Simulation summary

- the (20-23) twin boundary in WC-type MoP: r²SCAN distance from the center of the largest interstitial hole to the nearest nucleus 2.14 angstrom